Simulation summary

Calculations on Ba4SbSe2Br [I4/mmm, no. 139] with DFT-PBEsol yield a lattice constant a of 6.690 Å and a lattice constant c of 13.43 Å.

Calculations on As on the Ge site (next to 3 Ge and 1 Si) in SiGe [Cmc21, no. 36] (1 out of 18) with DFT (r2SCAN) yield a lattice constant a of 3.944 Å, a lattice constant b of 10.91 Å, a lattice constant c of 12.83 Å, a mean distance from the doped site to its 4 nearest neighbours of 2.484 Å and a change in volume per atom of 0.155 %.

With DFT-PBEsol, we obtain for In on the Zn site (4-fold site) in Ba2Au4AgZn3 [C222, no. 21] (1 out of 9) a lattice constant a of 6.514 Å, a lattice constant b of 6.634 Å, a lattice constant c of 10.44 Å, a mean distance from the doped site to its 4 nearest neighbours of 2.848 Å and a change in volume per atom of 0.867 %.

Calculations on C on the N site (next to 2 Al and 2 Sc) in Sc5Al3N8 [P-4, no. 81] (1 out of 16) with hybrid DFT (HSE06) yield a lattice constant a of 4.719 Å, a lattice constant c of 9.281 Å, a mean distance from the doped site to its 4 nearest neighbours of 2.092 Å and a change in volume per atom of 0.992 %.